[band alignment (HSE06, as a correction to r2SCAN+rVV10)] chalcopyrite CuGaTe2(110) in #122, against: water: limiting margin for splitting neutral water by HSE06 at the most stable face = -0.11 eV